Mg-substituted Ge (Fd-3m, dopant site fraction 3.12%, dopant density 1.4×10²¹ cm⁻³) (periodically doped with neutral impurities, r2SCAN cell parameters from before doping, excluding SOC, CB edge read at the L point) was studied in r2SCAN meta-GGA (remark: not checked against measurements), where its Γ-valley energy relative to the conduction band minimum in the undoped host equals -0.062 eV, its doping-induced change in the conduction valley offset E_Γ − E_c equals 0.040 eV, its E_Δ − E_CBM (undoped, valley at k = 0.81 k_X) equals 0.346 eV and its energy shift upon doping of the conduction valley at 0.81 of the Γ–X distance, measured from the band edge equals -0.009 eV. P-4m2 GaAlAs2 doped with 1.4×10²¹ cm⁻³ Be (12.5% of the Ga sites) (ordered alloy, periodic dopants in charge state q = 0, undoped lattice parameters from r2SCAN, w/o SOC) was studied in HSE06 on r2SCAN geometries (remark: not checked against measurements), where its Γ-valley energy relative to the conduction band minimum in the undoped host equals 0.049 eV, its doping-induced change in the conduction valley offset E_Γ − E_c equals -0.016 eV, its energy of the conduction valley at 0.94 along Γ→M above the CBM, undoped host equals 0.254 eV and its Δ(E_valley − E_CBM) on doping for the conduction valley at fraction 0.94 from Γ toward M equals -0.053 eV. P-4m2 GaAlAs2 doped with 1.4×10²¹ cm⁻³ S (6.25% of the As sites) (ordered alloy, periodic dopants in charge state q = 0, undoped lattice parameters from r2SCAN, w/o SOC) was studied in LAK on r2SCAN geometries (remark: not checked against measurements), where its Γ-valley energy relative to the conduction band minimum in the undoped host equals 0.142 eV, its doping-induced change in the conduction valley offset E_Γ − E_c equals -0.135 eV, its energy of the conduction valley at 0.94 along Γ→M above the CBM, undoped host equals 0.247 eV and its Δ(E_valley − E_CBM) on doping for the conduction valley at fraction 0.94 from Γ toward M equals 0.067 eV.